Simulation summary

| Compound | Symmetry | System | Functional | Remark | Result |
|---|---|---|---|---|---|
| orthorhombic SrIr₂B₂ | Fddd | V_Ir⁰ defect, 30-atom cell, from the pure elements | r²SCAN+SOC | doubtful: it includes the strain energy of another functional's geometry | defect formation energy 2.9 eV |
| orthorhombic Na₄AuCoO₅ | Cmcm | - | PBEsol | - | largest spin moment on one atom 2.648 μB |
| monoclinic MgZnSn₃O₈ | Cm | V_Sn⁰ defect (site 1 of 2), 26-atom cell | HSE06 | - | mean outward shift of the defect site's first shell of neighbours 0.157 Å; largest shift of a host atom 0.328 Å |
| Hf5Co4Pd | P4/mmm | - | HSE06 | - | net moment 0.4 μB/atom |
| trigonal CoAuAgSn₂ | P3m1 | - | PBEsol+DMFT | - | largest lasting moment of a d shell in the paramagnet 0.238 μB; largest instantaneous moment of a d shell 1.404 μB; mass enhancement of the quasiparticles 1.378 |
| monoclinic CsH₆AsC₂Se₂ | C2/c | Bi_As defect, 1 in 4 | GW (G0W0 from r²SCAN) | - | calculated widest gap near the Fermi level 3.980 eV; calculated gap between filled and empty levels 3.980 eV |
| hexagonal Mg₄IrRhGe₂ | P-6m2 | (11-20) slab, 10.7 Å film | r2SCAN | - | work function 4.3 eV |
| monoclinic Cd₈Te₃Se₄S | Cm | - | r2SCAN | - | energy of formation -0.7 eV/atom |
| ZrCoSi | P4/nmm | (100) surface, 9.3 Å film | v2-sregTM | - | work function 3.9 eV |
| rocksalt tantalum monocarbide | Fm-3m | As_Ta defect, 1 in 27 | MACE-MPA-0 (machine-learned potential) | - | substitution energy 5.3 eV |
| hexagonal Nb₂CN | P-6m2 | V_N⁰ defect (site 1 of 2), 48-atom cell, from the pure elements | MS1 | doubtful: it includes the strain energy of another functional's geometry | defect formation energy 3.6 eV |
| TiPt7 | I4/mmm | (100) surface, 5.8 Å film | LDA | - | calculated band gap 0.0 eV |
| rhombohedral palladium monotelluride (PdTe) | R-3m | V_Te⁰ defect, 28-atom cell | HSE06 | - | density of states within about 0.4 eV of the Fermi level 0.416 states/eV per atom |
| Hf2Ti2N3 | C2/m | (001) surface, 5.1 Å film | HSE06 | doubtful: it includes the strain energy of another functional's geometry | surface energy 2.2 J/m2 |
| orthorhombic platinum(IV) sulfide (PtS₂) | Pbca | 2D form, 2 layers | TPSS | - | ionization energy 5.4 eV |
| orthorhombic Sc₂IrBiO₈ | Cmmm | - | r²SCAN+D3(BJ) | not the ground state | largest spin moment on one atom 0.944 μB |